Computed values

With r²SCAN, we obtain for interstitial molybdenum diffusion in Ti$_{5}$Si$_{3}$ in P6$_{3}$/mcm (remark: not checked against measurements; a lower, disordered structure isn't counted; a lower path may be missing) a migration barrier (along [001]) of 0.51 eV, a solution energy at the highest saddle (against bulk Mo) of 3.32 eV and a migration barrier as a true interstitial, never resting on a host atom's site of 0.39 eV.
Calculations on an Rh adatom on the (331) surface of fcc Rh (larger 180-site slab cell, bulk-terminated surface) with RPBE (remark: the same calculation in r2SCAN missed its lab check; a lower path may exist) yield a migration barrier (across [-110]) of 1.12 eV.
With r²SCAN, we obtain for diffusion of the Si vacancy along the (111) twin boundary in MnP-type NiSi (remark: not checked against measurements) a migration barrier (along [1-10]) of 1.52 eV, a migration barrier (in the plane, perpendicular to [1-10]) of 1.52 eV, a migration barrier in the easiest direction minus the bulk's of 0.56 eV and a migration barrier in the easiest direction minus the bulk's, plus the segregation energy of 0.36 eV.
Calculations on the Si adatom on the Si-terminated C54 TiSi$_{2}$(111) surface (top atoms shifted to the lowest form found in the cut's own cell, with a the shortest axis and c the longest) with GGA-PBEsol (remark: the same calculation in r2SCAN missed its lab check on pure metals' adatoms; a lower path may exist; the path runs obliquely to this direction) yield a migration barrier (along [-110]) of 0.76 eV, an activation energy of diffusion, formation plus migration (along [-110], stoichiometric crystal at 300 °C) of 1.29 eV, a migration barrier (across [-110]) of 0.98 eV and an activation energy of diffusion, formation plus migration (across [-110], stoichiometric crystal at 300 °C) of 1.52 eV.
Calculations on V_Al on the Al-terminated D0_22 Al$_{3}$Nb(110) surface (bulk-terminated, minimum-surface-energy termination) with RPBE (remark: the same calculation in r2SCAN missed its lab check on pure metals' adatoms) yield a migration barrier (along [-110]) of 0.69 eV, an activation energy of diffusion, formation plus migration (along [-110], stoichiometric crystal at 300 °C) of 1.96 eV, a migration barrier (across [-110]) of 1.03 eV and an activation energy of diffusion, formation plus migration (across [-110], stoichiometric crystal at 300 °C) of 2.30 eV.
Calculations on an adatom of aluminum on the Al-terminated (100) facet of OsAl in the CsCl structure (bulk-terminated, minimum-surface-energy termination) with GGA-PBEsol (remark: the same calculation in r2SCAN missed its lab check on pure metals' adatoms) yield a migration barrier of 0.47 eV and an activation energy of diffusion, formation plus migration (stoichiometric crystal at 300 °C) of 1.88 eV.
With RPBE, we obtain for an Al vacancy in the (311) surface of fcc Al (larger 132-site slab cell, bulk-terminated surface) (remark: the same calculation in r2SCAN missed its lab check on pure metals' adatoms) a migration barrier (along [0-11]) of 0.46 eV and a migration barrier (across [0-11]) of 0.70 eV.
Calculations on diffusion of tantalum-site titanium via tantalum vacancies in theta-TaN (path: the lowest for long-range travel within one plane) with r²SCAN (remark: not checked against measurements) yield a migration barrier of 3.59 eV, a migration volume (positive if pressure raises the barrier) of 2.9 Å³, a slope of the migration barrier with tensile biaxial strain in the (001) plane of -164 meV/%, a slope of the migration barrier with tensile strain under uniaxial stress along [100] (minimum over orientations) of -113 meV/% and a slope of the migration barrier with tensile strain under uniaxial stress along [100] (maximum over orientations) of 51 meV/%.
With r²SCAN, we obtain for tin diffusion by exchange with a vacancy in RuAl in Pm-3m (on the Al sublattice, in a pair with one Al vacancy) (remark: not checked against measurements; a structure wasn't relaxed in its final electronic state; activation energies built on it missed their lab check) a migration barrier (in all three dimensions) of 3.56 eV and a top of the highest hop in which the guest moves (above the lowest guest-vacancy pair) of 3.56 eV.
Calculations on interstitial lithium diffusion in 4H-SiC (path: the lowest for long-range travel within one plane, charge +1) with r²SCAN (remark: not checked against measurements) yield a migration barrier of 2.01 eV.
Calculations on interstitial silicon diffusion in TiN in Fm-3m with PBEsol on r²SCAN geometries (remark: not checked against measurements) yield a migration barrier (in all three dimensions) of 2.32 eV and a solution energy at the highest saddle (against bulk Si) of 10.30 eV.
Calculations on diffusion of the O vacancy in bulk corundum Al2O3 (charge 0) with r²SCAN (remark: not checked against measurements; not relaxed in its magnetic state) yield a migration barrier of 4.63 eV.